First-principles data

Si3Ge (P-4m2) doped with gallium to 7.5×10²⁰ cm⁻³ (6.25% of the germanium sites) (long-range-ordered alloy, regularly spaced neutral dopants, constrained to the pristine r2SCAN cell, no SO coupling) was studied in HSE06 on r2SCAN geometries (remark: not checked against measurements), where its dopant-induced VB edge shift (host-core reference) equals 0.149 eV, its unfolded spectral weight of the valence band maximum equals 97 %, its Ga-projected weight of the valence-band edge equals 3.9 %, its CBM energy of the doped crystal relative to the pristine CBM, after alignment at the host cores equals 0.071 eV, its spectral weight retained by the conduction band edge equals 98 % and its Ga character at the bottom of the conduction band equals 2.0 %.